Simulation summary

DFT (PBEsol) gives AlZnAsS (No. 160) (-3.6% biaxial strain parallel to (0001), zero out-of-plane strain) an E_strained − E_unstrained of 34.20 meV/atom and a mean in-plane stress σ_∥ (positive = tensile) of -7.457 GPa.

MEAM (force field) predicts that NiMn2Cr (No. 225) (+2.4% isotropic strain within the (001) plane) has an E_strained − E_unstrained of 4.010 meV/atom and a mean in-plane stress σ_∥ (positive = tensile) of 2.737 GPa.

TPSS predicts that TaNiGa (F-43m) (-2% biaxial strain in the (001) plane) has an E_strained − E_unstrained of 13.07 meV/atom and a mean in-plane stress σ_∥ (positive = tensile) of -6.728 GPa.

r2SCAN+rVV10 predicts that SnPb2STe2 (No. 156) (-0.8% isotropic strain within the (0001) plane) has an E_strained − E_unstrained of 0.883 meV/atom and a mean in-plane stress σ_∥ (positive = tensile) of -0.587 GPa.

DFT (PBEsol) predicts that CrVO4-type VInO4 (+1.5% biaxial strain parallel to (100), zero out-of-plane strain) has an E_strained − E_unstrained of 2.961 meV/atom and a mean in-plane stress σ_∥ (positive = tensile) of 2.274 GPa.

r2SCAN meta-GGA predicts that Cd2PbS3 (No. 44) (ε_[001] = +4.5%, uniaxial) has an E_strained − E_unstrained of 2.820 meV/atom and a σ_uniaxial (tensile > 0) of 0.790 GPa.

r2SCAN meta-GGA gives tetragonal rutile SnO2 (+1% isotropic strain within the (100) plane) an E_strained − E_unstrained of 2.155 meV/atom and a mean in-plane stress σ_∥ (positive = tensile) of 2.852 GPa.

PET-OMat-S+D3(BJ) (machine-learned potential) predicts that SrLi2GeS2Se2 (C2) (+2% biaxial strain in the (001) plane) has an E_strained − E_unstrained of 4.369 meV/atom and a mean in-plane stress σ_∥ (positive = tensile) of 1.560 GPa.

PET-MAD-S 1.6 (machine-learned potential) gives HgCd3S2Se2 (No. 160) (+2% isotropic strain within the (10-10) plane) an E_strained − E_unstrained of 4.854 meV/atom and a mean in-plane stress σ_∥ (positive = tensile) of 1.404 GPa.

r2SCAN meta-GGA predicts that cubic CdS (No. 216) (ε_[110] = -1%, uniaxial) has an E_strained − E_unstrained of 0.471 meV/atom and a σ_uniaxial (tensile > 0) of -0.490 GPa.

DFT-LDA predicts that Al4GaN2P3 (No. 119) (+0.8% isotropic strain within the (001) plane) has an E_strained − E_unstrained of 0.918 meV/atom and a mean in-plane stress σ_∥ (positive = tensile) of 1.226 GPa.

DFT (PBEsol) gives CN (No. 58) (+0.5% isotropic strain within the (010) plane) an E_strained − E_unstrained of 0.894 meV/atom and a mean in-plane stress σ_∥ (positive = tensile) of 5.003 GPa.

PET-OMat-S (machine-learned potential) predicts that Ga3Al2N4P (Cm) (-2% biaxial strain in the (010) plane) has an E_strained − E_unstrained of 9.306 meV/atom and a mean in-plane stress σ_∥ (positive = tensile) of -5.953 GPa.

DFT (PBEsol) gives BiCu2CsCl6 (No. 148) (-3% [0001] uniaxial strain, lateral dimensions fixed) an E_strained − E_unstrained of 1.672 meV/atom and a σ_uniaxial (tensile > 0) of -0.562 GPa.

DFT-LDA predicts that GaNaO2 (No. 122) (-2% isotropic strain within the (100) plane) has an E_strained − E_unstrained of 4.703 meV/atom and a mean in-plane stress σ_∥ (positive = tensile) of -2.893 GPa.

DFT (PBEsol) predicts that MgAuCsTe2 (No. 67) (+1.5% isotropic strain within the (010) plane) has an E_strained − E_unstrained of 1.219 meV/atom and a mean in-plane stress σ_∥ (positive = tensile) of 0.371 GPa.

DFT-LDA gives RbMgTlF4 (I4mm) (+2.4% biaxial strain in the (001) plane) an E_strained − E_unstrained of 5.361 meV/atom and a mean in-plane stress σ_∥ (positive = tensile) of 2.581 GPa.

DFT (PBEsol) gives Zn2CdHgS3Se (Pm) (-2.4% biaxial strain in the (001) plane) an E_strained − E_unstrained of 8.107 meV/atom and a mean in-plane stress σ_∥ (positive = tensile) of -2.387 GPa.

r2SCAN meta-GGA predicts that MgCaBaTe3 (No. 63) (+3% isotropic strain within the (100) plane) has an E_strained − E_unstrained of 8.163 meV/atom and a mean in-plane stress σ_∥ (positive = tensile) of 1.169 GPa.

MACE-MPA-0 (machine-learned potential) predicts that In2Ba (No. 74) (-0.75% isotropic strain within the (001) plane) has an E_strained − E_unstrained of 0.494 meV/atom and a mean in-plane stress σ_∥ (positive = tensile) of -0.332 GPa.

rVV10 predicts that GaCl (C2/m) (+3.6% shear strain between [100] and [010]) (remark: doubtful: it relaxed to a cell whose proportions differ from the given one's by over 8%) has an E_strained − E_unstrained of 1.196 meV/atom and a stress in shear of 0.389 GPa.

rev-vdW-DF2 predicts that rhombohedral graphite (C) (R-3m) (-2.4% biaxial strain in the (0001) plane) has an E_strained − E_unstrained of 42.49 meV/atom and a mean in-plane stress σ_∥ (positive = tensile) of -33.81 GPa.

PET-OMat-S (machine-learned potential) predicts that scheelite VScO4 (-0.75% isotropic strain within the (001) plane) has an E_strained − E_unstrained of 1.193 meV/atom and a mean in-plane stress σ_∥ (positive = tensile) of -2.368 GPa.

DFT (PBEsol) predicts that fluorite CaF2 (+2% isotropic strain within the (110) plane) has an E_strained − E_unstrained of 4.648 meV/atom and a mean in-plane stress σ_∥ (positive = tensile) of 2.727 GPa.

DFT (PBEsol) predicts that GaAlBAs3 (P3m1) (+3% biaxial strain in the (0001) plane) has an E_strained − E_unstrained of 17.74 meV/atom and a mean in-plane stress σ_∥ (positive = tensile) of 4.615 GPa.

r2SCAN+D3(BJ) gives YSF (No. 62) (-2% isotropic strain within the (001) plane) an E_strained − E_unstrained of 6.257 meV/atom and a mean in-plane stress σ_∥ (positive = tensile) of -2.591 GPa.

DFT (PBEsol) gives CoTa2 (No. 140) (+2% isotropic strain within the (110) plane) an E_strained − E_unstrained of 11.51 meV/atom and a mean in-plane stress σ_∥ (positive = tensile) of 5.733 GPa.

r2SCAN+D3(BJ) predicts that In2BiSbTe6 (No. 6) (+1.5% isotropic strain within the (001) plane) has an E_strained − E_unstrained of 3.242 meV/atom and a mean in-plane stress σ_∥ (positive = tensile) of 1.039 GPa.

rVV10 gives GePTe3 (No. 148) (+3% isotropic strain within the (0001) plane) an E_strained − E_unstrained of 11.19 meV/atom and a mean in-plane stress σ_∥ (positive = tensile) of 1.866 GPa.

DFT-LDA predicts that 2H-WTe2 (ε_[0001] = -1.6%, uniaxial) has an E_strained − E_unstrained of 1.085 meV/atom and a σ_uniaxial (tensile > 0) of -0.934 GPa.

PET-OMat-S+D3(BJ) (machine-learned potential) predicts that Bi3S3O2 (No. 139) (+2.4% isotropic strain within the (001) plane) has an E_strained − E_unstrained of 12.83 meV/atom and a mean in-plane stress σ_∥ (positive = tensile) of 3.989 GPa.

MACE-MPA-0 (machine-learned potential) predicts that AgPdO2 (No. 47) (+2% biaxial strain parallel to (001), zero out-of-plane strain) has an E_strained − E_unstrained of 7.685 meV/atom and a mean in-plane stress σ_∥ (positive = tensile) of 4.179 GPa.